Computed values

Crystal & Symmetry & System & Method & Remark & Result & measured \\
\hline
Al2ZnHf(212) & P4/mmm, no. 123 & - & r²SCAN & - & WF 4.20 eV & - \\
Li2GeSe3 & Cmc21, no. 36 & - & r2SCAN+rVV10 & - & computed energy band gap 1.98 eV & - \\
UTl6O12 & R-3, no. 148 & - & r²SCAN & - & formation energy -1.29 eV per atom & - \\
ReTaB & Pmma, no. 51 & - & r²SCAN & - & K_0 330 GPa & - \\
ordered In0.25Ga0.75S & P21/m, no. 11 & - & r2SCAN+rVV10 & - & computed energy band gap 1.90 eV & - \\
Al3Y3La3LiTe2Se12 & P3, no. 143 & - & r2SCAN+rVV10 & - & formation energy -1.74 eV per atom & - \\
Sc2LiF7(001) & I-4m2, no. 119 & - & r²SCAN & - & surface energy 0.35 J/m2 & - \\
MgWMo2N6 & R3m & temperature: 300 & r²SCAN & - & phonon thermal conductivity κ_ph in the direction where it is highest, from the Boltzmann equation with r2SCAN at 300 K 99.05 W m⁻¹ K⁻¹; isotopically pure average lattice thermal conductivity at 300 K (r2SCAN, BTE) 95.50 W m⁻¹ K⁻¹; relative weight of four-phonon processes in the scattering of heat-conducting phonons at 300 K (r2SCAN Boltzmann transport) 1.7 %; MFP below which phonons contribute 50% of κ_lat at 300 K (r²SCAN, BTE) 115.7 nm; BTE-calculated LTC along the a axis at 300 K using r2SCAN 99.05 W m⁻¹ K⁻¹; phonon thermal conductivity along b at 300 K from r²SCAN Boltzmann transport calculations 99.05 W m⁻¹ K⁻¹ & - \\
Zr6GaN4 & Cmcm, no. 63 & - & r²SCAN & - & mass density 7.10 g/cc; ΔE vs. competing phases 46 meV per atom; cohesive energy (E_coh) 6.66 eV per atom; total DOS at the Fermi energy 0.43 per eV per atom & - \\
Be6SiO8 & Pmn21, no. 31 & - & Boltzmann equation in r2SCAN & - & coherence fraction κ_C/(κ_P + κ_C) at 300 K from r2SCAN BTE calculations 1.44 %; κ_ph anisotropy ratio (max/min, 300 K, r2SCAN-BTE) 1.95; r2SCAN phonon thermal conductivity κ_ph in the direction of poorest heat conduction at 300 K 55.3 W m⁻¹ K⁻¹; mean relative phonon linewidth at 300 K (BTE, r2SCAN) 0.25 %; average κ_L at 300 K (BTE, r2SCAN) 79.16 W m⁻¹ K⁻¹ & - \\
TiRe4N3 & P63/mmc & - & r2SCAN, with independent particles & - & k (film, λ = 365 nm) 2.64; Re(ñ) of the film at 365 nm 3.59 & - \\
ZnAu2Y2BaSb4 & I-42d, no. 122 & - & HSE & - & computed energy band gap 0.17 eV & - \\
HgBiSe & P-3m1, no. 164 & - & r2SCAN+rVV10 & - & shear modulus μ 7 GPa; elastic modulus 19 GPa & - \\
Rb2CN2 & Immm, no. 71 & - & r2SCAN+rVV10 & - & magnetic moment 0.00 μ_B/atom & - \\
Ni8Fe & I4/mmm, no. 139 & j: 0.2, double counting: fixed, bands: r2scan, kelvin: 600 & r2SCAN+DMFT at 600 K with J = 0.2 eV and a fixed double counting & with mostly assumed scattering & κ_el (DMFT, PM phase, T = 600 K) 48.6 W m⁻¹ K⁻¹ & - \\
Th8Rb16Se25 & P1, no. 1 & - & r2SCAN+rVV10 & - & computed energy band gap 2.76 eV & - \\
SnIn2HgP4(110) & I-42m, no. 121 & - & r²SCAN & - & surface energy 0.66 J/m2 & - \\
Cr3Fe2Bi3Pb4O16 & C2, no. 5 & temperature: 300 & Boltzmann equation in PET-OMat, on a structure that the potential relaxed and DFT didn't & - & average phonon broadening relative to mode frequency at 300 K from the BTE with a machine-learning force field 6.41 %; MLIP-BTE fraction of phonon thermal conductivity arising from intermode tunneling at 300 K 54.67 %; relative weight of the four-phonon channel in the scattering of phonons that carry heat, from MLIP-based Boltzmann transport at 300 K 13.1 %; mean free path above which phonons carry half of the heat at 300 K (Boltzmann transport, machine-learned potential) 3.0 nm & - \\
Ni2MnS3 & Imm2 & - & r²SCAN & - & average volume per atom 17.8 Å³/atom & - \\
Nb2CaO4 & Pbcm, no. 57 & - & r²SCAN & - & magnetic moment 0.00 μ_B/atom & - \\
Ga2Co4FeV & I41/amd, no. 141 & - & phonons alone in PBEsol, with the spins held in order, at 300 K & - & ρ_ph(300 K) 35.71 μΩ·cm & - \\
C40 VSi2 & P6422, no. 181 & spin-orbit: if heavy & r²SCAN & - & logarithmic average phonon frequency ω_log in r2SCAN, including any spin-orbit correction 34.7 meV; clean-limit λ_L (r2SCAN, SOC-corrected where applicable) 83 nm; ξ_clean (r²SCAN, incl. spin-orbit coupling correction, if any) 393 nm; λ_ep⟨(ħω)²⟩ in r²SCAN, including any correction for spin–orbit coupling 567 meV² & - \\
Li3NiS8 & R-3 & - & r2SCAN, from the optical spectrum & - & plasma frequency ω_p of the free electrons 2.73 eV & - \\
β-Mg3As2 & P-3m1, no. 164 & - & HSE & - & computed smallest direct band-gap energy E_g,dir 1.77 eV & Mg3As2 (cubic, Ia-3): band gap 2.6 eV \\
CrBiO3 & Pnma, no. 62 & - & r2SCAN+U & - & K_0 191 GPa & - \\
CrFeBi2O6 & R3, no. 146 & - & r2SCAN with the gap of HSE06, with independent particles & - & k (film, λ = 248 nm) 0.53; Re(ñ) of the film at 248 nm 3.06 & - \\
AlSnSbO6 & P312 & (11-20) surface & r²SCAN & - & surface energy 1.58 J/m2 & - \\
Al2IrRe2(105) & I4/mmm, no. 139 & - & r²SCAN & - & surface energy 2.62 J/m2 & - \\
ordered W0.5Mo0.5I2 & Cmc21, no. 36 & - & r²SCAN & - & mass density 5.72 g/cc; ΔE vs. competing phases -5 meV per atom; cohesive energy (E_coh) 3.48 eV per atom & - \\
AlZn2Zr3N & Fd-3m, no. 227 & - & r²SCAN & - & mass density 6.59 g/cc; ΔE vs. competing phases -2 meV per atom; cohesive energy (E_coh) 4.96 eV per atom; total DOS at the Fermi energy 0.55 per eV per atom & - \\
In4As3Te(102) & I-42m, no. 121 & - & r2SCAN+rVV10 & - & WF 4.07 eV & - \\
AlRu3Sc4(411) & Im-3m, no. 229 & - & r²SCAN & - & surface energy 1.81 J/m2 & - \\